formula  space group  functional  remark  ΔE relative to Pbam [meV per atom]
CsPo  #225  r2SCAN+SOC  doubtful: it includes the strain energy of another functional's geometry  295.0